Simulation summary

We ran CCSD(T)//ωB97X-D3(BJ) on the gas-phase dissociative electron attachment e⁻ + Se2 → Se⁻ + Se (parent molecule: diselenium) (remark: not checked against measurements) and found that its thermochemical onset at 0 K is 1.24 eV.
We ran ωB97M-V/C-PCM//B3LYP-D4 on Si-Si bond cleavage in Si(SiH3)2(OH)-SiH3 (a cluster model of silicon) by F⁻ in aqueous solution (1 further explicit water, etchant at 1 mol/L, associative path) (remark: this method missed its lab check; the change with temperature is unreliable; B3LYP-D4 and ωB97M-V disagree, so the saddle may be misplaced; with so few waters the separated reactants lie too high, so the etchant seems too reactive) and found that its log10 of the Eyring rate constant per bond (s⁻¹) at 80 °C and 1 M etchant is 9.0.
When the reaction Ni(CH2CHCH2)(Cp)* → Ni(cyclo[CCHCHCHCH])(CH2CHCH2)* + H* on Al/Ni-terminated NiAl(110) precovered with 12.8 Al per nm² (slab cell with a surface area of 0.94 nm²) is calculated with RPBE//rev-vdW-DF2 (remark: it binds differently on the clean surface), the coverage-induced shift of the transition-state energy from its clean-surface value, both relative to the gas phase is -0.39 eV.
When Cr on Si's site in 4H-SiC (space group P63mc) (4H polytype, hexagonal (h) Si site, neutral, 2 unpaired electrons, 1e20 defects/cm³) is calculated with r2SCAN + T-matrix and Boltzmann transport (remark: this method missed its lab check; leaves out scattering by the defect's spin or reorientation), the mean inverse phonon lifetime at 2 THz from defect-induced force-constant changes alone is 0.068 ns⁻¹, the mean inverse phonon lifetime at 3 THz from defect-induced force-constant changes alone is 0.34 ns⁻¹, the mean inverse phonon lifetime at 4 THz from defect-induced force-constant changes alone is 1.1 ns⁻¹, the mean inverse phonon lifetime at 6 THz from defect-induced force-constant changes alone is 6.6 ns⁻¹, the mean inverse phonon lifetime at 8 THz from defect-induced force-constant changes alone is 49 ns⁻¹ and the mean inverse phonon lifetime at 12 THz from defect-induced force-constant changes alone is 37 ns⁻¹.
We ran ωB97M-V//r2SCAN+rVV10 on the reaction Cl* + H* → HCl(g) (recombinative desorption) with one atom from each of two neighbouring top atoms that aren't dimerised (SiH-Cl and SiH-H) on Si(001)-2×1:H (otherwise fully H-covered) at −3.0% in-plane strain (in-plane supercell area 2.22 nm²) (remark: r2SCAN+rVV10 missed its lab check on barriers; a lower path may exist) and found that its barrier height is 2.28 eV and its activation energy of the reverse reaction starting from the adsorbed products is 1.50 eV.
We ran CCSD(T)//ωB97X-D3(BJ) on the gas-phase ion-pair formation e⁻ + SbH2(OiPr) → SbH2⁻ + OiPr⁺ (rearranged) + e⁻ (remark: not checked against measurements) and found that its thermochemical onset at 0 K is 7.19 eV.
We ran RPBE//r2SCAN+rVV10 on the reaction H* + H* → H2(g) (recombinative desorption) at neighbouring atoms of two dimers in one row (Ge-H and Ge-H) on H-covered Ge(001) with 2×1 reconstruction, in which the first atom is dimerized with one B atom (bare B (no H), cell area 2.56 nm²) (remark: not checked against measurements) and found that its energy of reaction to the separated products is 0.93 eV, its reaction energy to the adsorbed products, before desorption is 0.96 eV and its desorption energy of the gas-phase product is -0.03 eV.
We ran PBE0-D3(BJ)//ωB97X-D3(BJ) on the gas-phase ion-pair formation e⁻ + SiMe2(OSiMe3)2 → (CH3)3SiOSi(CH3)2OSi(CH2)(CH3)2⁺ (rearranged) + H⁻ + e⁻ (parent molecule: octamethyltrisiloxane) (remark: not checked against measurements) and found that its thermochemical onset at 0 K is 9.35 eV.
When B–H bond scission of BH* to B* + H* over Ir(211) is calculated with harmonic transition-state theory on rev-vdW-DF2 (remark: this method missed its lab check on barriers; the saddle is mainly another motion than the bond's breaking), the log10 of the forward rate constant in s⁻¹ at 200 °C is 10.9, the log10 of the forward rate constant in s⁻¹ at 300 °C is 11.3, the log10 of the forward rate constant in s⁻¹ at 400 °C is 11.6 and the log10(k_rev/s⁻¹) at 300 °C, per site at unit coverages is 7.2.
When oxygen-vacancy-assisted migration of oxygen-site nitrogen in alpha-quartz germanium(IV) oxide (path: the lowest for long-range travel, charge -1) is calculated with r²SCAN (remark: a rival form or path lies close; depends on the cell's size; not checked against measurements), the activation energy for migration under hydrostatic strain, volume change -1.5% is 3.387 eV, the activation energy for migration under hydrostatic strain, volume change +1.5% is 3.285 eV, the hopping barrier for (001) biaxial strain of +2% is 3.209 eV, the migration energy at -1% strain under uniaxial stress along [100], most favorable orientation is 3.361 eV and the migration energy at +1% strain under uniaxial stress along [100], most favorable orientation is 3.304 eV.
We ran PBE0-D3(BJ)//ωB97X-D3(BJ) on the gas-phase dissociative ionization e⁻ + AlBr → Al + Br⁺ + 2 e⁻ (remark: not checked against measurements) and found that its thermochemical onset at 0 K is 16.20 eV.
We ran r²SCAN on a bismuth substitutional on zirconium (Bi_Zr) in ordered Hf0.5Zr0.5O2 (space group P-1) (ordered phase of the alloy) and found that its d_NN(Bi–O) at q = +1 is 2.09 angstrom and its bismuth displacement from the lattice site in the +1 charge state is 0.04 angstrom.
We ran r2SCAN+rVV10//rev-vdW-DF2 on SiCl3OH adsorbed on the (110) facet of Mo5Si3 with Si as the terminating layer (remark: the same calculation in rev-vdW-DF2 missed its lab check) and found that its adsorption energy (negative values indicate binding) is -0.50 eV and its formation energy referenced to gas-phase H2O, SiH4, HCl and H2 is -3.99 eV.
When an O atom (bonded to 1 In, 1 Ga and 1 Zn; 2.06 Å from the defect) at interstitial H (charge +1; as a hydroxyl; nearest metals Zn at 2.3 Å, Zn at 2.4 Å, Zn at 2.4 Å, In at 2.5 Å and Ga at 3.0 Å) in amorphous In-Ga-Zn oxide (In:Ga:Zn = 4:2:3) is calculated with r²SCAN (remark: such values missed their lab check; a learned potential made the glass), the C_Q (e²qQ/h) of ¹⁷O is 4.58 MHz and the EFG asymmetry parameter η is 0.70.
We ran ωB97M-V//ωB97X-D3(BJ) on the gas-phase dissociation RhCp(N2)⁻ → RhCp⁻ + N2 (remark: not checked against measurements) and found that its 0 K dissociation energy is 1.17 eV.
When a Ga atom (neighbours O at 1.78, 1.85, 1.85 and 1.88 Å; nearest metal Zn at 2.99 Å; 3.89 Å from the defect) at an O vacancy (charge +1; the missing O was bonded to 3 Ga; nearest metals Ga at 1.6 Å, Ga at 2.0 Å, Ga at 2.1 Å, Zn at 3.1 Å and Ga at 3.1 Å) in non-crystalline Ga-Zn oxide of metal composition Ga:Zn = 5:1 is calculated with LAK on r2SCAN geometries (remark: not checked against measurements; a learned potential made the glass; the isotropic part lacks core polarization; this form is never the stable one in HSE06), the ⁶⁹Ga isotropic hyperfine coupling constant is 46.8 MHz, the principal value of A(⁶⁹Ga) with the smallest magnitude is 44.9 MHz, the principal ⁶⁹Ga hyperfine coupling constant of intermediate magnitude is 45.4 MHz and the largest-magnitude principal component of the gallium-69 hyperfine interaction is 49.9 MHz.